Computed values

crystal & space group & system & theory & remark & result \\
\hline
slab model of the monoclinic HfO$_{2}$ ($\bar{1}$11) surface (P21/c, free-standing, 5 cation layers) & - & each surface carrying 1 added HCl per 44 Å² & r2SCAN+rVV10 & not checked against measurements & surface formation energy (mean of both faces, relative to the crystal and free HCl at 0 K) 0.68 J/m^2; energy with respect to the bulk monoclinic (P21/c) phase and isolated HCl at 0 K 185.5 meV per cation; average adsorption energy E$_{ads}$ per HCl molecule, referenced to the clean slab (negative if favourable) -2.236 eV \\
individual Ru adatom on Ti(0001) at +3% (tensile) in-plane biaxial strain & - & - & transition-state theory on r2SCAN+rVV10 with PBEsol's prefactor & not checked against measurements & adatom hop rate per path along the easy diffusion direction at 25 °C 1.3e+09 s⁻¹; adatom hop rate per path along the easy diffusion direction at 100 °C 5.9e+09 s⁻¹; adatom hop rate per path along the easy diffusion direction at 250 °C 3.3e+10 s⁻¹; adatom hop rate per path along the easy diffusion direction at 400 °C 8.7e+10 s⁻¹ \\
InGaZnO$_{4}$ in a low-density amorphous state at 5.53 g/cm³ & - & O atom (bonded to 4 In; 3.16 Å from the defect) at interstitial H (charge -1; as H on metal; nearest metals In at 1.8 Å, In at 2.3 Å, Ga at 3.2 Å, Zn at 3.5 Å and Ga at 3.5 Å) & LAK on r2SCAN geometries & such values missed their lab check; a learned potential made the glass; usually not the lowest form at this charge & ¹⁷O quadrupolar coupling constant C_Q 2.47 MHz \\
tetragonal P42/nmc Hf$_{0.5}$Zr$_{0.5}$O$_{2}$ with Ga substituting 12.5% of the cation sites and charge-compensating vacancies on 3.12% of the O sites & - & film constrained in plane to the (111) net of the polar phase, biaxially strained by +2%, own lowest-energy orientation, alloy modeled by one Hf$_{14}$Zr$_{14}$Ga$_{4}$O$_{62}$ SQS & r2SCAN+rVV10 & this method missed its lab check; the tetragonal cell is distorted, and is tetragonal only on average & direction-averaged clamped-strain static permittivity 30.7; strain-clamped static relative permittivity normal to the film, c axis at about 55° to the normal 30.9; smallest principal static relative permittivity, strain-clamped 20.2; middle eigenvalue of the static dielectric tensor at fixed strain 32.2; ε$_{max}$^S (static, largest principal value) 39.7 \\
Si site occupied by Al in a stack of amorphous SiO$_{2}$ between two W(110) contacts with an extra 1.8 O per nm² & - & amorphous SiO$_{2}$ region, 3.0 Å away from the last atomic plane of the electrode at interface 1, bonded to 4×O, 8.8×10¹³ cm⁻² & PBEsol & one site in one model; includes another atom's leaving its site & number of electrons transferred from the defect to the electrode (Bader) -0.44; QTAIM atomic charge of Al 2.54 e \\
proton bound to O at the 180° domain wall on (100) in tetragonal BaTiO3 & - & pseudomorphic to SrTiO$_{3}$, q = +1, defect coordinates (0.5, 0, 0.5) referred to the non-polar parent structure, defect coverage of one per 65 Å² of wall, planar wall displacement & PBEsol on r2SCAN+rVV10 geometries & not checked against measurements & clean-wall barrier for an equal wall area 0.307 eV \\
tetragonal Cs5 Hg19 & #87 & r2SCAN-optimized geometry & r2SCAN + spin-orbit coupling & - & ρλ along the a axis at constant λ 40.5 ×10⁻¹⁶ Ω m²; c-axis ρ₀λ figure of merit in the constant-mean-free-path approximation 81.4 ×10⁻¹⁶ Ω m²; product of bulk resistivity and electron mean free path ρ$_{0λ}$ (constant λ, conductivity averaged over directions) 48.6 ×10⁻¹⁶ Ω m² \\
MoP & P-6m2 & free-standing 1.12 nm thick (10-10) film, 8 atomic layers, unlike faces with the top one P-terminated, with 9.7 H atoms/nm² adsorbed in an ordered layer on the top face & RPBE on rescaled r2SCAN geometries & this method missed its lab check on elements' work functions & work function Φ averaged over both faces 4.04 eV \\
cubic boron nitride & #216 & point defect C$_\text{B}$, neutral charge state with 1 unpaired electron & HSE06 & - & C–N distance to the 3 nearest N neighbors 1.45 Å; spring constant along the C–N axis for each of the 3 nearest N atoms 18.9 eV/Å²; C–N distance (4th nearest N atom) 2.03 Å; C–N stretching force constant for the 4th nearest N atom 6.2 eV/Å² \\
O interstitial at the Σ5 (210)/[001] symmetric tilt GB in NiSi$_{2}$ (fluorite structure) & - & 1 solute atom per 1.30 nm² & r2SCAN & not checked against measurements; the cut leaves faces that lie above the crystal's plain ones & solute-induced change in the work of separation per solute atom in the Rice-Wang model, lowest-energy site on either fracture surface (negative = embrittling) -0.94 eV; ΔW$_{sep}$ per unit area with the solute on its preferred fracture surface, at the most stable site -0.12 J/m^2; segregation energy at the free surface for the solute in its preferred site on either fracture surface, zero at an interstitial site in bulk NiSi$_{2}$ (negative = segregates) -3.00 eV \\
cubic copper & #225 & Ru_Cu–Cl_Cu defect pair, 108-site cell, d$_{pair}$ = 4.49 Å, site-to-site distance 4.37 Å, 2 host neighbors in common & r2SCAN & - & minimum Cl-Cu distance 2.53 Å; off-center displacement of Cl 0.12 Å \\
rutile TiO$_{2}$ codoped with 4 Sc_Ti and 4 Ta_Ti per 8 f.u. & - & lowest arrangement found, stress-free, space group P-421m, the ideal rutile cell's axes a ≤ b, single domain at 0 K and fixed strain & LDA & the same calculation in r2SCAN+rVV10 missed its lab check; undoped rutile TiO2 comes out much too soft & large-signal ε$_{r}$ (E ∥ b, ±1 MV/cm) 35.1; b-axis polarization induced by an electric field of 1 MV/cm 3.02 μC/cm2; energy-storage density W at E = 1 MV/cm (E ∥ b) 1.50 J/cm³ \\
substitutional Al on Si sites at the (113) twin boundary in C54 TiSi$_{2}$ & - & 1.4 solutes/nm², a < b < c setting & RPBE & not checked against measurements & segregation energy relative to the equivalent site in bulk TiSi$_{2}$ (negative if bound), most stable site -0.64 eV \\
HCHO on clean Mo(110) & - & molecular adsorbate, areal density 0.89 nm⁻² & RPBE & - & shortest bond length between an O atom of the adsorbate and an Mo atom of the surface 2.10 Å \\
gas-phase dissociative electron attachment e⁻ + Zr(NEt2) → Zr⁻ + NEt2 & - & - & r2SCAN-D4//ωB97X-D3(BJ) & not checked against measurements; a ground state's spin is unsure; an atom's spin-orbit lowering may be too small & thermochemical threshold E$_{th}$(0 K) 2.69 eV \\
AlN(0001) with 0.75 F per top-layer Al atom & - & reacted SiCl4 (split into Cl3Si (on F) and Cl (on Al)), 1.00 nm⁻² coverage & r2SCAN on r2SCAN+rVV10 geometries & the slab has an unscreened polarization field; other products may be lower & E$_{vac}$(with adsorbate) − E$_{vac}$(without adsorbate) -0.40 eV \\
S-site substitutional OH in a single layer of GaS in vacuum & - & - & HSE06 & a lower bound, as the guest's own compounds aren't counted; not checked against measurements & formation energy of the defect in its neutral state, Ga-rich, with O from O$_{2}$ gas and H from H$_{2}$ gas -1.62 eV; formation energy of the defect in its neutral state, S-rich, with O from O$_{2}$ gas and H from H$_{2}$ gas -0.07 eV \\
bare W(110) slab & - & inhibitor layer of (dimethylamino)trimethylsilane (bound by SiMe3(NMe2) → SiC5H14N* + ½ H2), in-plane cell area 1.48 nm² & r2SCAN+rVV10 & this method missed its lab check on layers' densities and losses & saturation coverage, until sites run out or further molecules gain over 1.2 eV less than the first 2.0 molecules per nm² \\
clean Si(001)-2×1, strained by +1.5% in its plane & - & reaction SiHCl3(g) → SiHCl2* + Cl* (dissociative adsorption; the two halves go to the two atoms of one dimer) at whichever two nearby dimer atoms give the lowest path (bare Si and bare Si), 2.44 nm² cell & transition-state theory on HSE06-D3(BJ)//r2SCAN+rVV10 & r2SCAN+rVV10 missed its lab check on barriers; a barrierless path may exist & log10 of the rate in s⁻¹ per unoccupied site for gas-phase reactant at 1 Torr crossing the barrier at 400 °C 3.7; log10 of the rate in s⁻¹ per unoccupied site for gas-phase reactant at 1 Torr crossing the barrier at 600 °C 3.2; log10 of the rate in s⁻¹ per unoccupied site for gas-phase reactant at 1 Torr crossing the barrier at 800 °C 2.9; log10 of the rate in s⁻¹ per unoccupied site for gas-phase reactant at 1 Torr crossing the barrier at 1000 °C 2.7; log10 k$_{ads}$→TS (k in s⁻¹) at 400 °C 11.2; log10 k$_{ads}$→TS (k in s⁻¹) at 600 °C 11.4 \\
the reaction RuF* → Ru* + F* on Ru(0001) precovered with 9.8 NH per nm² & - & 1.02 nm² cell & optB88-vdW//rev-vdW-DF2 & this method puts whole depositions too far uphill; the layer rearranges into a higher form than its reference, and a lower one may exist & reaction energy with each species adsorbed separately 0.75 eV \\
A-type lanthana & - & point defect Mo$_\text{La}$ & r2SCAN with HSE06 band edges & - & E$_{ZPL}$ (electron capture, initial charge +3) 2.73 eV; E$_{rel}$ (e⁻ capture at q = +3) 1.08 eV; mean energy of the phonons coupled to electron capture by a center of charge +3 75 meV; S (Huang–Rhys, lower bound) for e⁻ capture at q = +3 14.4; configuration-coordinate crossing-point barrier for electron capture by the +3 charge state 0.64 eV; photoluminescence linewidth at 300 K for recombination of a conduction-band electron with the defect in charge state +3 0.71 eV \\
gas-phase ion-pair formation e⁻ + BH(NMe2)2 → B(NMe2)2⁺ + H⁻ + e⁻ & - & - & PBE0-D3(BJ)//ωB97X-D3(BJ) & not checked against measurements & thermochemical threshold E$_{th}$(0 K) 8.74 eV \\
a free-standing (-101) film of 8 cation layers cut from monoclinic (P21/c) ZrO2 & - & with 3 NH3 taken up on each face per 35 Å² cell & r2SCAN+rVV10 & not checked against measurements; some molecules are loosely bound and turn easily; sensitive to the arrangement of H & mean bond length in cation plane 7 from the higher-E$_{vac}$ surface 2.144 Å; mean bond length in cation plane 8 from the higher-E$_{vac}$ surface 2.163 Å \\
bare CoSi$_{2}$(111) slab whose topmost trilayer is Si–Co–Si & - & F atom (bonded to C; F-C 1.34 Å; one of 2 alike) of intact adsorbed hexafluorobutadiene, 0.91 nm⁻² coverage & RPBE ΔSCF on r2SCAN+rVV10 geometries & not checked against measurements; at best metastable, as a reacted form is lower & F 1s CLS w.r.t. C-bound F in C$_{4}$F$_{6}$(g) (heavy-neighbour distance 1.35 Å, adsorbate-free surface WF added) -2.04 eV \\
monoclinic (P21/c) HfO2 with Al on 12.5% of the cation sites and compensating vacancies on 3.12% of the O sites, with the dopants filling adjacent cation planes in turn, normal to the polar phase's b axis & - & stress-free, Hf28Al4O62 cell & HSE06 & - & direction-averaged clamped-strain static permittivity 16.1; smallest principal static relative permittivity, strain-clamped 14.1; middle eigenvalue of the static dielectric tensor at fixed strain 16.4; ε$_{max}$^S (static, largest principal value) 17.8 \\
gas-phase dissociation CH2=C=O → CHCO + H & - & parent molecule: ketene & B2GP-PLYP-D3(BJ)//ωB97X-D3(BJ) & not checked against measurements & BDE at 0 K 4.45 eV \\
interstitially incorporated Rh in amorphous Ru$_{80}$P$_{20}$ & - & starting positions at the largest voids, after relaxation, mean over sites & PBEsol on r2SCAN geometries & not checked against measurements; a learned potential made the glass; some hops don't start from their lowest state; other atoms move most in some hops; some hops end in hardly any well & transition-state solution energy for the easiest hop, relative to bulk rhodium 1.54 eV \\
amorphous InGaZnO_x (In/Ga/Zn molar ratio 3/1/2) & - & O atom (bonded to 2 In and 1 Ga at 1.90 to 2.20 Å), quenched structure 6, no defects & HSE06 on r2SCAN geometries & such values missed their lab check; a learned potential made the glass & ¹⁷O quadrupolar coupling constant C_Q -4.30 MHz \\
adsorption structure of MoCl$_{5}$ on dehydrated a-SiO$_{2}$ bearing 1.4 free OH nm⁻² and strained, surface-exposed silicon atoms & - & molecular adsorbate, areal density 0.69 nm⁻² & r2SCAN+rVV10 & this method missed its lab check; one small patch, and a learned potential made the glass; the surface is metastable, as it has a lower form; at best metastable, as a reacted form is lower in r2SCAN+rVV10 & electronic adsorption energy ΔE$_{ads}$, exothermic negative -0.96 eV \\
wurtzite GaN & P63mc & P on N's site next to interstitial F, charge +3 & r2SCAN & such values missed their lab check, which had only other elements & Ga 2p XPS binding energy shift from the pristine host (initial-state approximation, one atom 2.1 Å away from the defect center) 2.00 eV; Ga 2p XPS binding energy shift from the pristine host (initial-state approximation, one atom 2.2 Å away from the defect center) 1.65 eV; Ga 2p XPS binding energy shift from the pristine host (initial-state approximation, one atom 2.3 Å away from the defect center) 2.10 eV; Ga 2p XPS binding energy shift from the pristine host (initial-state approximation, one atom 2.9 Å away from the defect center) 1.49 eV; initial-state Ga 2p core-level binding-energy shift relative to the perfect crystal (single atom 3.5 Å from the defect center, lower value of the 2 inequivalent sites at that distance) 1.10 eV; initial-state ΔE$_{B}$(Ga 2p) w.r.t. perfect crystal (one atom at r = 3.5 Å from defect center, higher-valued of 2 site types at this r) 1.64 eV \\
gaseous In(hmds) & - & name: (bis(trimethylsilyl)amido)indium & ωB97X-D3(BJ) & - & Hirshfeld charge of the indium atom 0.31 e; Hirshfeld charge on the bis(trimethylsilyl)amido ligand -0.31 e \\
asymmetric 52.2° Σ75 (3 $\bar{4}$ 0)/(2 $\bar{1}$1 10) grain boundary of CsCl-type RuAl with interstitial carbon & - & site no. 1 of 125 in order of increasing energy from a machine-learning potential, 0.75 solutes per nm² & PBEsol + Landauer transport & the same calculation in r2SCAN missed its lab check on pure metals' clean boundaries & ΔRA relative to the clean boundary 0.168 fΩ m²; RA product 1.45 fΩ m²; mean probability of electron backscattering into the (3 $\bar{4}$ 0) grain for incidence from that grain 66.3 %; mean probability of electron backscattering into the (2 $\bar{1}$1 10) grain for incidence from that grain 66.4 %; conductance per area from the Landauer formula 0.4587 ×10¹⁵ S/m² \\